First-principles data

According to DFT-r2SCAN, the (100) facet of orthorhombic NbO4Sc (Cmmm, No. 65) has a VBM depth below vacuum of 7.25 eV.
According to HSE06 with spin-orbit coupling where it matters, averaged at 300 K, over all directions, orthorhombic CaHfO3 (Pnma) (carriers: holes) has an average hole effective mass (HSE06) of 1.47 m0.
According to DFT-HSE06, monoclinic ScSe2 (C2/m, No. 12) (temperature: 300) has a lattice thermal conductivity along the c axis at 300 K (BTE, HSE06) of 6.78 W m-1 K-1.
At the r2SCAN+rVV10, from the optical spectrum level, trigonal Bi2TeY3 (P-3m1, No. 164) shows a free-carrier plasma frequency ωp of 3.66 eV.
At the DFT-r2SCAN level, ZrTaPt6 (P63/mmc) shows a G of 110 GPa and a tensile modulus of 289 GPa.
At the DFT-HSE06 level, rhombohedral Ba3O4Zn (R-3c, No. 167) shows a calculated lowest direct bandgap of 3.49 eV, a calculated electronic band gap Eg with SOC included of 3.45 eV, a mass per unit volume of 6.04 g/cm³ and a signed distance to the hull of all other phases (positive above) of 34 meV atom⁻¹.
At the DFT-r2SCAN level, tetragonal Ni2Se (P4/nmm, No. 129) shows a ΔEf of 0.00 eV atom⁻¹.
According to r2SCAN+rVV10, monoclinic Ho2O6S (C2/c, No. 15) has a mass per unit volume of 7.40 g/cm³ and a signed distance to the hull of all other phases (positive above) of -77 meV atom⁻¹.
At the DFT-r2SCAN level, monoclinic Li2N5Ta3 (C2/m, No. 12) shows an atomic volume of 9.9 Å³ per atom.
At the DFT-r2SCAN level, the (110) surface of Mn3Si (I-4) shows a WF of 4.19 eV.
At the r2SCAN+U level, monoclinic La2NiO6Ti (P21/m, No. 11) shows a magnetic moment of 0.00 μ_B/atom.
At the r2SCAN+rVV10 level, tetragonal Ba3Sn2 (I4/mmm, No. 139) shows a K0 of 18 GPa.
According to DFT-r2SCAN, orthorhombic AgGe2Sr (Pnma, No. 62) has a K0 of 58 GPa.
According to DFT-r2SCAN, MgZn2N2 (Ibca) has a magnetic moment of 0.00 μ_B/atom.
According to DFT-HSE06, langasite-type Ba3O14P2TeZn3 (temperature: 300) has a HSE06 BTE lattice thermal conductivity κL in the best-conducting direction at 300 K of 2.16 W m-1 K-1, an isotopically pure mean κL at 300 K (HSE06, BTE) of 1.56 W m-1 K-1, a Γ_4ph/Γ_total of heat-carrying modes (300 K, BTE, HSE06) of 14.6 %, a Λ at κ_cum/κL = 0.5 (HSE06 phonon BTE, 300 K) of 26.3 nm, an aa component of the lattice thermal conductivity tensor at 300 K (phonon Boltzmann equation, DFT-HSE06) of 1.24 W m-1 K-1 and a lattice thermal conductivity along the b axis at 300 K from the Boltzmann transport equation with HSE06 of 1.24 W m-1 K-1.
According to DFT-r2SCAN, Na3Pt7B2 (R-3m) has an electrical resistivity at 300 K of 20.6 micro-ohm cm.